Computed values

[PBEsol ΔSCF on r²SCAN+rVV10 geometries] SiO2 (amorphous, 4.1 surface OH per nm²), C atom (in a molecule with no bond to the surface; bonded to H, 2 C and Ru; C-C 1.43 to 1.52 Å, C-Ru 2.18 Å; one of 4 alike) of intact adsorbed (benzene)(1,3-cyclohexadiene)ruthenium, at a coverage of 0.69/nm² (remark: not checked against measurements; one small patch, and a learned potential made the glass; the surface is metastable, as it has a lower form): core-level C 1s binding-energy shift (relative to C bonded to H, 2 C and Ru in gaseous Ru(C6H6)(chd), 1.43, 1.52 and 2.16 Å from its heavy neighbours) = 0.11 eV